[PBEsol ΔSCF on r²SCAN+rVV10 geometries] hydroxylated α-Al2O3(0001) slab carrying 15.3 bridging OH groups per square nanometer of surface, C atom (in a molecule with no bond to the surface; bonded to 2 O and C) of intact adsorbed tBuCOOH, surface concentration Γ = 0.73 nm⁻² (remark: less sure, as electrons probably drifted into a level that the hole pulls down): BE(C 1s) relative to E_vac of the surface prior to adsorption (single-line experimental calibration) = 292.97 eV
[PBEsol ΔSCF on r²SCAN+rVV10 geometries] bare (-111) surface of monoclinic HfO2, C atom (in CF; bonded to F, and to O and Hf of the surface) of reacted CF2 (split into CF (on Hf and O) and F (on Hf)), surface concentration Γ = 0.76 nm⁻² (remark: its lab check passed, but had no case like this; other products may be lower; less sure, as electrons probably drifted into a level that the hole pulls down): BE(C 1s) relative to E_vac of the surface prior to adsorption (single-line experimental calibration) = 293.54 eV
[r²SCAN ΔSCF on r²SCAN+rVV10 geometries] OH-terminated α-cristobalite SiO2(101) bearing 4.9 single Si–OH groups per square nanometer, C atom (in C4H12NOSi; bonded to 3 H and C; one of 3 alike) of the adsorbed product of the step O-SiH2(NHtBu)* + OH → O-SiH(NHtBu)(OH)* + H (earlier: SiH2(NHtBu)2 binds at O-H and loses NHtBu as tBuNH2), surface concentration Γ = 0.61 nm⁻² (remark: its lab check passed, but had no case like this; the product may have lower forms): BE(C 1s) relative to E_vac of the surface prior to adsorption (single-line experimental calibration) = 290.27 eV